Simulation summary

According to PET-MAD-S 1.6 (machine-learned potential), rhombohedral As$_2$Ga$_3$In$_2$Sb$_3$ (space group R3m, no. 160) has an elastic stiffness coefficient c$_{44}$ of 23.99 GPa, a Poisson's ratio ν$_H$ in the Hill approximation of 0.272, a Vickers hardness (empirical model) of 4.053 GPa, a longitudinal acoustic velocity (polycrystalline average) of 3.947 km s⁻¹, a transverse wave speed c$_T$ in a polycrystalline solid of 2.208 km s⁻¹ and a Debye temperature from elastic constants of 238.8 K.
At the DFT (LDA) level, rhombohedral Ag$_2$Co$_2$Cu$_3$ (space group R3m, no. 160) (at 9 GPa) shows a magnetic moment of 0.4 μ_B/atom.